compound & system & method & remark & result \\
\hline
thermal ALD cycle Mo(C$_{6}$H$_{6}$)$_{2}$ → purge → SiH$_{3}$N(CH$_{3}$)$_{2}$ → purge for Mo$_{5}$Si$_{3}$ on the Si-terminated (110) surface of Mo$_{5}$Si$_{3}$ & doses: 10 Pa for 2 s then 100 Pa for 10 s, with 5 s purges & a mean-field microkinetic model on RPBE//rev-vdW-DF2 (worse than guessing on published processes) & this model missed its lab check; the model has no sink for the precursor's carbon, so any that stays limits growth; no growth of Mo5Si3; that may be false, as this functional puts deposition too far uphill & net GPC (Mo, 400 °C) 0.00 atoms/nm²; net GPC (Si, 400 °C) 0.00 atoms/nm² \\
thermal ALD of Mo on Mo(111) from Mo(CH2CHCH2)Cp(CO)2, then O2, then H2 & doses: 10 Pa for 2 s then 100 Pa for 10 s then 100 Pa for 10 s, with 5 s purges & a mean-field microkinetic model on r²SCAN+rVV10//rev-vdW-DF2 (worse than guessing on published processes) & this model missed its lab check; the precursor already loosens a ligand as it lands; the model has no sink for the precursor's carbon, so any that stays limits growth; saturation is unsure, as dense layers rebuild the surface; self-limited growth, with solid MoO2 favoured & net GPC (Mo, 300 °C) 0.45 atoms/nm² \\
thermal ALD of MoSi2 on Si-terminated hexagonal MoSi2(10-11) from MoO2Cl2, then SiH3N(CH3)2 & doses: 10 Pa for 2 s then 100 Pa for 10 s, with 5 s purges & a mean-field microkinetic model on r²SCAN+rVV10//rev-vdW-DF2 (worse than guessing on published processes) & this model missed its lab check; some by-products' volatility is assumed; saturation is unsure, as dense layers rebuild the surface; no growth of MoSi2, with solid SiO2 favoured; that may be false, as this functional puts deposition too far uphill & net GPC (Mo, 400 °C) 0.00 atoms/nm²; net GPC (Si, 400 °C) 0.00 atoms/nm² \\